Simulation summary

## NiPdOSe (space group Cm)
r2SCAN results
N(E) within ~0.4 eV of E$_{F}$: 0.539 states/eV per atom

## ordered W$_{0.375}$Mo$_{0.625}$N (space group Cm)
r2SCAN results
N(E) within ~0.4 eV of E$_{F}$: 0.338 states/eV per atom

## Ir$_{2}$Ni$_{6}$TiSi$_{3}$ (space group Pm)
PBEsol results
N(E) within ~0.4 eV of E$_{F}$: 0.475 states/eV per atom

## AgAu$_{3}$O$_{8}$ (space group Amm2), in the AgCu$_{3}$O$_{8}$ lattice
PBE+D3(BJ) results
N(E) within ~0.4 eV of E$_{F}$: 0.488 states/eV per atom

## ordered W$_{0.5}$Mo$_{0.5}$Al$_{5}$ (space group P312), ε_[11-20] = +2%, uniaxial
PBEsol results
N(E) within ~0.4 eV of E$_{F}$: 0.197 states/eV per atom
strain energy: 3.856 meV per atom
longitudinal stress in uniaxial tension (+) or compression (−): 4.142 GPa

## ZrTaSi (space group Pnma)
PW91 results
N(E) within ~0.4 eV of E$_{F}$: 0.552 states/eV per atom

## WMoPt3Al7 (space group P312)
r2SCAN results
N(E) within ~0.4 eV of E$_{F}$: 0.406 states/eV per atom

## pyrite-type PtSb$_{2}$
LDA results
N(E) within ~0.4 eV of E$_{F}$: 0.168 states/eV per atom

## Nb$_{8}$C$_{3}$N$_{5}$ (space group Amm2), ε_[010] = +2.25%, uniaxial
r2SCAN+rVV10 results
N(E) within ~0.4 eV of E$_{F}$: 0.415 states/eV per atom

## VTa$_{2}$NbS$_{8}$ (space group Pmmm), biaxially strained by -2% in the (001) plane
r2SCAN results
N(E) within ~0.4 eV of E$_{F}$: 0.428 states/eV per atom
spin polarization around the Fermi energy: 23.05 %
largest local magnetic moment (spin contribution): 1.476 μB

## ReMoO$_{6}$ (space group P2$_{1}$/m)
PBEsol results
N(E) within ~0.4 eV of E$_{F}$: 0.172 states/eV per atom

## TiV$_{4}$Si$_{3}$ (space group I4/mcm)
rev-vdW-DF2 results
N(E) within ~0.4 eV of E$_{F}$: 0.836 states/eV per atom

## RuTa3O8 (space group Cm), at 6 GPa
LDA results
N(E) within ~0.4 eV of E$_{F}$: 0.132 states/eV per atom

## ZrNbGe2 (space group Immm)
PBE results
N(E) within ~0.4 eV of E$_{F}$: 0.464 states/eV per atom

## ZrSi$_{6}$C$_{4}$Ge$_{3}$ (space group R3m)
PBE results
remark: doubtful
N(E) within ~0.4 eV of E$_{F}$: 0.266 states/eV per atom

## Fe$_{7}$Ge$_{4}$ (space group P-6m2)
r2SCAN results
N(E) within ~0.4 eV of E$_{F}$: 0.582 states/eV per atom
spin polarization around the Fermi energy: -41.40 %
largest local magnetic moment (spin contribution): 2.780 μB

## ZrMo$_{3}$Te$_{8}$ (space group Pm), ε_[001] = -1.2%, uniaxial
rVV10 results
N(E) within ~0.4 eV of E$_{F}$: 0.525 states/eV per atom
strain energy: 0.437 meV per atom
longitudinal stress in uniaxial tension (+) or compression (−): -0.518 GPa

## ordered Hf$_{0.5}$Zr$_{0.5}$Si (space group P2$_{1}$/c), ε_[001] = -1.5%, uniaxial
PBEsol results
N(E) within ~0.4 eV of E$_{F}$: 0.292 states/eV per atom
strain energy: 2.762 meV per atom
longitudinal stress in uniaxial tension (+) or compression (−): -3.502 GPa

## WMnCo$_{2}$P$_{2}$ (space group Pmn2$_{1}$), biaxially strained by +1% in the (100) plane
PBEsol results
N(E) within ~0.4 eV of E$_{F}$: 0.740 states/eV per atom
spin polarization around the Fermi energy: 2.11 %
largest local magnetic moment (spin contribution): 2.721 μB
strain energy: 1.932 meV per atom
direction-averaged in-plane stress σ$_{ip}$ (positive for tension): 2.784 GPa

## NbMo$_{3}$S$_{3}$Se$_{2}$Te$_{3}$ (space group Pm), ε_[100] = +1.5%, uniaxial
PBE+D3(BJ) results
remark: doubtful
N(E) within ~0.4 eV of E$_{F}$: 0.286 states/eV per atom

## Sc$_{2}$CuGa$_{8}$ (space group P4/mmm)
r2SCAN+SOC results
N(E) within ~0.4 eV of E$_{F}$: 0.354 states/eV per atom

## TaW2ReSe8 (space group Pmm2), -1.6% uniaxial strain along [001]
PBE results
N(E) within ~0.4 eV of E$_{F}$: 0.368 states/eV per atom

## ordered As$_{2}$Se$_{0.5}$S$_{0.5}$ (space group Pc), at 3 GPa
r2SCAN+D3(BJ) results
N(E) within ~0.4 eV of E$_{F}$: 0.298 states/eV per atom

## AgCu2Sn (space group P3m1)
PBE+D3(BJ) results
N(E) within ~0.4 eV of E$_{F}$: 0.258 states/eV per atom